Compound  Symmetry  System  Theory  Result
CuTeMoO6  -  freestanding sheet  r2SCAN meta-GGA  computed band-gap energy 0.7 eV
hexagonal iron silicide Fe7Si4  P-6m2  -  PET-OMat-S (machine-learned potential)  average volume per atom 12 Å^3/atom